First-principles data

formula & space group & system & method & remark & result \\
\hline
3C-SiC & F-43m & Na on C's site, charge +3, Na relaxed off the site & r²SCAN & rough, as an atom is too loosely held to be harmonic & longitudinal spring constant between sodium and its nearest carbon atom among the neighbors of its relaxed and initial positions 3.1 eV/Å²; longitudinal spring constant between sodium and its nearest silicon atom among the neighbors of its relaxed and initial positions 8.1 eV/Å²; spring constant for stretching between sodium and each of the 2nd through 3rd closest silicon atoms adjacent to it or to its initial position 7.8 eV/Å²; spring constant for stretching between sodium and each of the 2nd through 3rd closest carbon atoms adjacent to it or to its initial position 2.4 eV/Å²; stretching constant k(Na–Si) for the 4th nearest Si among atoms neighboring Na or its starting site 1.6 eV/Å² \\
O interstitial in amorphous In-Ga-Zn-O (In:Ga:Zn = 1:2:1) & - & at a site where it rests at charge 0 as a peroxide ion, with O bonded to Ga at 1.89 Å, Zn at 2.09 Å, and O bonded to Zn at 2.03 Å, In at 2.16 Å & HSE06 & a learned potential made the glass; not checked against measurements, and a related check on crystals missed; the RPA puts such levels lower in energy; one site in one model & charge-state transition level (2−/0) under the CBM 1.12 eV \\
amorphous mixed oxide of indium, gallium and zinc in the atomic proportions 4:1:1 & - & O atom (bonded to 3 In and 1 Ga; 2.51 Å from the defect) at interstitial H (charge -1; as H on metal; nearest metals In at 1.8 Å, In at 2.1 Å, Zn at 2.2 Å, Zn at 2.8 Å and Ga at 3.0 Å) & HSE06 on r²SCAN geometries & such values missed their lab check; a learned potential made the glass; the structure isn't a minimum in HSE06; usually not the lowest form at this charge & ¹⁷O C_Q 2.54 MHz \\
amorphous Si$_{28}$B$_{24}$N$_{54}$C$_8$H$_{10}$ cell representing SiBCN with 8 at.% H & - & reaction Si-C + HBr → Si-Br + H-C of one molecule with one Si-C bond, at one 1.93 Å bond picked for a low transition state, with the attacked Si bonded to 3 N and 1 C, and the leaving C to 2 B and 2 Si at angles of 95°, 112° and 129° to the bond & transition-state theory on r²SCAN+rVV10 & not checked against measurements; the glass is a bond-switching model; this glass's gap and easiest reactions may be those of defects; no tunnelling or back reaction & log₁₀ of the elementary-step rate constant in s⁻¹ once the molecule has reached the bond, at 400 °C 0.8; log10(r/s⁻¹) for the per-bond rate r at 400 °C and an equilibrium gas pressure of 1 bar -2.6; log₁₀ of the elementary-step rate constant in s⁻¹ once the molecule has reached the bond, at 900 °C 5.7; log10(r/s⁻¹) for the per-bond rate r at 900 °C and an equilibrium gas pressure of 1 bar 0.9 \\
gas-phase reaction Ba(dmae)2 → Ba(dmae) + dmae & - & dmae: 2-dimethylaminoethoxo & a collision-limit estimate on ωB97M-V//PBE0-D3(BJ) & not checked against measurements & log10 of the upper-bound first-order rate constant (s⁻¹) in the high-pressure limit at 200 °C -27.4; log10 of the upper-bound first-order rate constant (s⁻¹) in the high-pressure limit at 300 °C -18.9; log10 of the upper-bound first-order rate constant (s⁻¹) in the high-pressure limit at 400 °C -12.9 \\
hexagonal La$_2$O$_3$ & P-3m1, no. 164 & Zn on the La site (Zn$_{La}$), net spin 1 μB at charge 0 and 0 μB at charge -1 & HSE06 & the same atoms are lower as another defect & ΔQ in the one-dimensional configuration coordinate diagram (0/-1) 3.64 amu^½ Å; max. atomic displacement, 0/-1 0.25 Å \\
the reaction NH3* → NH2* + H* on Rh(111) & - & - & harmonic transition-state theory on rev-vdW-DF2 & this method missed its lab check on barriers & log10 of the forward rate coefficient in s⁻¹ at 200 °C -0.7; log10 of the forward rate coefficient in s⁻¹ at 300 °C 1.6; log10 of the forward rate coefficient in s⁻¹ at 400 °C 3.2; log10 k$_b$ (s⁻¹ per site, unit coverages) at 300 °C 2.6; log10 of the reactive sticking probability at 300 °C -4.6 \\
H-transfer step from adsorbed CH$_2$N to the Ir(111) surface, CH$_2$N* → HCN* + H* & - & - & r²SCAN+rVV10//rev-vdW-DF2 & the same calculation in rev-vdW-DF2 missed its lab check; the saddle is mainly another motion than the bond's breaking & E$_{TS}$ − E$_{IS}$, with the adsorbed reactant as initial state 1.05 eV \\
β-Si$_3$N$_4$(0001) with mixed OH/NH termination (6.0 and 6.0 groups per nm², respectively) & - & reaction C4H12NSi* + H2O → C4H13NOSi + H* at a full inhibitor layer of bis(dimethylamino)dimethylsilane (bound by SiMe2(NMe2)2 + H* → SiC4H12N* + C2H7N; 2.0 per nm²), 1.50 nm² cell & HSE06-D3(BJ)//r²SCAN+rVV10 & r2SCAN+rVV10 missed its lab check on layers' densities and losses; the slab has a lower form & reaction barrier from the adsorbed state 1.59 eV; energy of the transition state with respect to the separated reactants 1.22 eV; ΔE$_{rxn}$ (separated reactants → adsorbed products) -0.28 eV; overall reaction energy, separated reactants to separated products 0.77 eV; energy required to desorb the gaseous product 1.05 eV \\
antiparallel bilayer of GaS midway between AbbA BaaB and AbbA CbbC stacking & - & sites lettered from the bottom, anions in capitals & HSE06-D3(BJ) on r²SCAN+rVV10 geometries & not checked against measurements; sensitive to the layer spacing, which this method didn't relax & energy relative to AbbA BaaB stacking 18.15 meV per unit cell \\
thermal ALD of Mo on Mo(110) using CpMo(CO)3H followed by O$_2$ and then CH$_3$OH & - & doses: 10 Pa for 2 s then 100 Pa for 10 s then 100 Pa for 10 s, with 5 s purges & a mean-field microkinetic model on RPBE//rev-vdW-DF2 (worse than guessing on published processes) & this model missed its lab check; the model has no sink for the precursor's carbon, so any that stays limits growth; saturation is unsure, as dense layers rebuild the surface; the window has gaps; near this end, may be a numerical spike; near this end, growth that counts as self-limited may still rise with the dose & minimum ALD-window substrate temperature (50–400 °C scanned) 175 °C \\
gaseous InH(NEt2)⁺ & - & singlet, cation of: (diethylamido)hydridoindium & ωB97X-D3(BJ) & - & Hirshfeld charge on In 0.82 e; Hirshfeld charge of the lone H atom attached to the central In atom -0.02 e; diethylamido (NEt2) Hirshfeld group charge 0.21 e \\